First-principles data

compound & space group & case & method & remark & formation energy from the elements [eV/atom] \\
\hline
orthorhombic ZnSiSbAs & I2$_{1}$2$_{1}$2$_{1}$ & - & PET-OMAD-S (machine-learned potential) & - & -0.03 \\
tetragonal AuPd$_{2}$Y$_{2}$ & P4/mbm & - & r²SCAN & - & -0.94 \\
Ba3FeRuZnO9 & P3m1 & - & r²SCAN & not the ground state & -2.14 \\
monoclinic SnCuPt$_{4}$ & C2/m & - & r2SCAN+SOC & - & -0.19 \\
TiAsS4 & P2/m & sheet, 1 layer & HSE06+D3(BJ) & doubtful: it includes the strain energy of another functional's geometry & -0.66 \\
Hf2TiN2O3 & Amm2 & - & PBEsol & - & -2.62 \\
monoclinic AlOsO$_{4}$ & P2$_{1}$/c & - & SCAN+rVV10 & doubtful: it includes the strain energy of another functional's geometry & -2.04 \\
Ba3Pd2Ga2 & Immm & - & r²SCAN & - & -0.57 \\